First-principles data

crystal, space group, system, method, remark, result
Ba₃Bi₄O₉, R32, -, DFT-r2SCAN, -, ΔE_f -1.91 eV per atom
Na₂CaSnSTe₃, Cm, -, DFT-PBEsol, -, effective mass of electrons 0.39 m0
Ga4PN3, Cm, -, BLYP, doubtful: it includes the strain energy of another functional's geometry, mixing enthalpy with respect to P63mc GaN and P63mc GaP 217.6 meV atom⁻¹
ordered NbAs₀.₅P₀.₅, Pc, -, DFT-PBEsol, -, ΔE_f -0.91 eV per atom
Ta₂GaC MAX phase, P6₃/mmc, (0001)-plane biaxial strain: -1.2%, HISS+SOC, -, volume 13.8 Å^3/atom
CaPt3ZnAl, P2/m, -, vdW-DF, -, ΔE_f -0.94 eV per atom
AlCu, P6/mmm, -1.2% [11̄00] uniaxial strain, DFT-r2SCAN, "doubtful: the k-mesh, or the interpolation on it, may be too coarse", cell length c 4.144 angstrom
LaZrN₂, R3̄m, -, MS0, -, ΔE_f -1.65 eV per atom